We ran r2SCAN+rVV10 on amorphous Si0.78Zr0.22OxNy (N/(N+O) = 0.21) (remark: a learned potential made the glass) and found that its harmonic specific heat at 100 K is 0.210 J/(g K), its harmonic specific heat at 150 K is 0.339 J/(g K), its harmonic specific heat at 200 K is 0.449 J/(g K), its harmonic specific heat at 250 K is 0.540 J/(g K), its harmonic specific heat at 300 K is 0.615 J/(g K) and its harmonic specific heat at 400 K is 0.728 J/(g K).
When amorphous In66Sn20Mg14 oxide is calculated with r²SCAN (remark: a learned potential made the glass), the dielectric constant κ (static) is 15.920.